VGa [Cmmm] | DFT (PBEsol) (remark: doubtful: it relaxed to a cell whose proportions differ from the given one's by over 8%) | K0: 165 GPa
CuFe2Pd3 [P4/mmm, no. 123] | SevenNet-l3i5 (machine-learned potential) | K0: 247 GPa
C3HfTa2 [Immm, no. 71] | MACE-MPA-0 (machine-learned potential) | K0: 351 GPa
PbRb2S3SeTh [Pm, no. 6] | SevenNet-0 (machine-learned potential) | K0: 31 GPa